Simulation summary

- HfTaCN(112̄0) slab (#156), 7.7 Å film: PET-MAD-S 1.6 (machine-learned potential) surface energy 3.24 J/m2